1. Cs2NiH4 (space group I4/mmm): PBEsol cell volume per atom 22.0 Å³ per atom
2. orthorhombic Hf<sub>2</sub>ZrRu<sub>3</sub>Ge<sub>2</sub>Si (space group Amm2): MACE-MPA-0 (machine-learned potential) ΔE<sub>f</sub> -0.86 eV per atom
3. hexagonal SrIn<sub>2</sub>N<sub>2</sub> (space group P6<sub>3</sub>/mmc): PET-MAD-S 1.6+D3(BJ) (machine-learned potential) compression modulus 97 GPa
4. trigonal BaVAsO<sub>6</sub>(11-20) (space group P312), 5.0 Å film: HISS calculated minimum direct band gap 5.595 eV
5. β′-Mg<sub>9</sub>Si<sub>5</sub>, Cu atom occupying a Mg lattice site (11-fold site), 1 in 18: PBEsol energy of substitution 0.93 eV
6. SrAu<sub>4</sub>ZnIn, thin (100)-oriented layer, about 7 Å thick, with Pt for the outermost Au: GAM density of states N(E) averaged over approximately E<sub>F</sub> ± 0.2 eV 0.473 states/eV per atom
7. cubic Fe<sub>15</sub>Pd (space group Pm-3m), neutral Pd-on-Fe antisite defect (site 1 of 4), 32-atom cell, Fe-rich: LDA E<sub>form</sub> 0.38 eV
8. tetragonal KAuC<sub>2</sub>(110) (space group P4/mmm), 9.0 Å film: optB88-vdW valence band maximum below the vacuum level 5.12 eV
9. monoclinic Mg<sub>2</sub>AgInSe<sub>4</sub> (space group Cm): HSE06 shortest interatomic distance 2.529 Å
10. AlZrTaO6 (space group P42nm), (100) surface, 9.3 Å film: r²SCAN E<sub>vac</sub> − E<sub>CBM</sub> 4.38 eV
11. orthorhombic GeS<sub>2</sub> (space group Fdd2), vanadium atom occupying a Ge lattice site (site 1 of 2), 1 in 12: vdW-DF-C09 calculated electronic gap between occupied and empty levels 0.425 eV
12. monoclinic Hf<sub>5</sub>SnSb<sub>2</sub> (space group C2/c), In atom occupying a Sn lattice site, 1 in 4: LDA (remark: doubtful: it includes the strain energy of another functional's geometry) energy of substitution 0.22 eV